| compound | space group | system | theory | remark | result |
|---|---|---|---|---|---|
| hexagonal Hf₅TiN₆ | P6̄m2, No. 187 | Bi incorporated on the Hf sublattice (site 3 of 3), 1/20 substitution | GGA-PBEsol | - | substitution energy 7.08 eV |
| tetragonal Ag₁₅InSn₄ | P4/mmm, No. 123 | neutral Sn antisite on the Ag site (site 4 of 6), relative to the pure elements, supercell of 40 atoms | r2SCAN meta-GGA | doubtful | formation energy 0.73 eV |
| SnPb5S3Te3 | Cm | - | DFT-LDA | doubtful: it includes the strain energy of another functional's geometry | formation energy -0.40 eV per atom |
| tetragonal Sr₂As | I4/mmm, No. 139 | - | HSE06 hybrid DFT | doubtful: it includes the strain energy of another functional's geometry | formation energy -0.97 eV per atom |
| tetragonal FeNi₄Pt₄ | I4/mmm, No. 139 | - | GGA-PBEsol | - | volume 12.7 Å³ per atom |
| ZrPt3Se5Te3 | P3m1 | neutral Se vacancy (site 3 of 5), 36-atom cell | r2SCAN+rVV10 | - | largest shift of a host atom 0.221 Å |
| tetragonal CaPt₂In₇ | I4/mmm, No. 139 | neutral vacancy on the In sublattice (5-fold site), periodic cell with 30 atoms | GGA-PBEsol | - | density of states within about 0.4 eV of the Fermi level 0.406 states/eV per atom |
| rhombohedral NpO₂F₂ | R3̄m, No. 166 | freestanding sheet, 1 monolayer | r2SCAN+D3(BJ) | doubtful | work function 7.43 eV |
| MgV₂O₂F₈ | - | neutral vacancy on the vanadium sublattice in a sheet, periodic cell with 26 atoms | LDA+U | - | net spin moment of the cell 1 μB; largest spin moment on one atom 0.309 μB |
| hexagonal Hf₃GaN₂ | P6₃/mmc, No. 194 | neutral B interstitial, relative to the pure elements, supercell of 48 atoms | HSE06 hybrid DFT | doubtful: it includes the strain energy of another functional's geometry | formation energy 0.55 eV |
| monoclinic RhSbO₄(010) slab | P2₁/c, No. 14 | 4.6 Å thick layer | MS-PBEl | - | calculated smallest direct gap 1.369 eV |
| Ca2Ir5B4 | Fmmm | Cu substituting for Ir (site 3 of 3), 1 in 15 | HSE06 hybrid DFT | - | substitution energy 1.85 eV |
| HfZr2TiN4 | P4mm | Nb substituting for Zr (site 1 of 2), 1 in 8 | r2SCAN meta-GGA | - | density of states within about 0.4 eV of the Fermi level 0.357 states/eV per atom |
| cubic ZrNiCuZn | F4̄3m, No. 216 | neutral vacancy on the Cu sublattice, relative to the pure elements, supercell of 32 atoms | r2SCAN meta-GGA | - | formation energy 0.24 eV |
| tetragonal KLiZnTe₂(100) slab | I4̄m2, No. 119 | 13.0 Å thick layer | HSEsol | - | electron affinity 2.75 eV |
| trigonal TiNi₃Zn₂(101̄0) slab | P3̄m1, No. 164 | 10.6 Å thick layer | r2SCAN+rVV10 | - | calculated band gap 0.00 eV |